DFT results

We ran B3LYP-D4/C-PCM with no outer waters on [Ga(C2H3O2)(H2O)5]2+ (solvent: water) (octahedral, singlet, ligand bound by 1 carboxyl O; ligand, in any protonation state: acetate) and found that its Ga–O(carboxyl) distance is 1.931 Å, its r_min(Ga–O_water) is 1.979 Å and its longest Ga–OH2 bond length is 2.033 Å.